Calculated properties

monoclinic HfO2 (P2_1/c), Al dopant on a Hf site, spin-polarized, total moment 2 μB at charge state +1 and 1 μB at charge state 0 by r²SCAN (remark: the same atoms are lower as another defect; one charge would lose its carrier to a band; the host itself traps this carrier about as well; this method missed its lab check) => (+/0) thermodynamic transition level above the valence band edge -0.06 eV, (+/0) thermodynamic transition level below the conduction band edge 4.64 eV
Sn_i (intralayer) in free-standing monolayer 1T-SnSe2 by HSE (remark: depends on the cell's size; the same atoms are lower as another defect; such values missed their lab check) => (+/0) thermodynamic transition level above the valence band edge 1.05 eV, (+/0) thermodynamic transition level below the conduction band edge 0.47 eV, CTL (+1/0) w.r.t. vacuum -5.53 eV
4H-SiC, Re dopant on a C site, 2a site, CN = 4 (Si), d_avg = 1.89 Å by DD-RSH-CAM (remark: spin-orbit coupling matters here, and is left out; less sure for a partly filled d or f shell; a charge may not be stable) => (3+/2+) thermodynamic transition level above the valence band edge 0.74 eV, (3+/2+) thermodynamic transition level below the conduction band edge 2.59 eV, (2+/+) thermodynamic transition level above the valence band edge 0.88 eV, (2+/+) thermodynamic transition level below the conduction band edge 2.46 eV
amorphous InGaZnO4 containing an O_i defect, site with a peroxo bridge for q = 0, linking two Zn (1.95, 2.06 Å) on one O to Ga (1.90 Å) and In (2.32 Å) on the other by HSE (remark: a learned potential made the glass; not checked against measurements, and a related check on crystals missed; one site in one model) => (0/2−) thermodynamic transition level above the valence band edge 1.75 eV
beta-Si3N4, Cr dopant on a Si site, spin-polarized, total moment 2 μB at charge state 0 and 3 μB at charge state -1 by HSE => (0/−) thermodynamic transition level above the valence band edge 2.55 eV, (0/−) thermodynamic transition level below the conduction band edge 3.22 eV
alpha-quartz SiO2 (P3221), interstitial H by r2SCAN with HSE06 band edges (remark: the host's gap may be too narrow) => (+/−) thermodynamic transition level above the valence band edge 5.10 eV, (+/−) thermodynamic transition level below the conduction band edge 2.70 eV
substitutional Zn on the Mo site in freestanding 2H-MoS2 monolayer by HSE (remark: such values missed their lab check) => (−/2−) thermodynamic transition level above the valence band edge 2.34 eV, (−/2−) thermodynamic transition level below the conduction band edge -0.12 eV, CTL (-1/-2) w.r.t. vacuum -4.04 eV
I_S in free-standing monolayer 1T-SnS2 by rev-vdW-DF2 (remark: a carrier spreads over the cell; such values missed their lab check) => (+/0) thermodynamic transition level above the valence band edge 1.08 eV, (+/0) thermodynamic transition level below the conduction band edge 0.41 eV, CTL (+1/0) w.r.t. vacuum -5.87 eV
O on an outer site of S in free-standing monolayer TiS3 by r2SCAN+rVV10 + spin-orbit coupling (remark: an unsure charge correction; such values missed their lab check) => (0/2−) thermodynamic transition level above the valence band edge 1.16 eV, (0/2−) thermodynamic transition level below the conduction band edge -0.64 eV, CTL (0/-2) w.r.t. vacuum -4.43 eV
polar orthorhombic ZrO2, K dopant on a Zr site by HSE (remark: the host's gap may be too narrow) => (0/−) thermodynamic transition level above the valence band edge 1.08 eV, (0/−) thermodynamic transition level below the conduction band edge 4.45 eV, (−/3−) thermodynamic transition level above the valence band edge 1.64 eV, (−/3−) thermodynamic transition level below the conduction band edge 3.89 eV
ZrSiO4 (I41/amd), vacancy of O next to a vacancy of O, in its lowest form at each charge by DD-r2SCAN (remark: not checked against measurements) => (+/0) thermodynamic transition level above the valence band edge 4.67 eV, ∂(ε(+1/0) − E_VBM)/∂P -8 meV/GPa, pressure coefficient of the (+1/0) transition level relative to the conduction band, as depth below the CBM 35 meV/GPa
2H-WS2 (P63/mmc), Bi on S's site by DD-RSH-CAM (remark: spin-orbit coupling matters here, and is left out; this method missed its lab check) => (0/−) thermodynamic transition level above the valence band edge 0.25 eV, (0/−) thermodynamic transition level below the conduction band edge 1.37 eV